Q: What does r2SCAN+rVV10 give for a Ti2C(100) (Fd-3m)/KCl(100) (Fm-3m) junction?
A: The minimum atom–atom distance between film and substrate is 2.70 Å and the potential step due to the interface dipole is 2.00 eV.

Task: estimate the DFT-r2SCAN result for F in the Cu matrix (T = 650 K).
Answer: GB segregation free energy -0.923 eV, most negative segregation energy -1.23 eV and misfit volume ΔV 0.606 Å³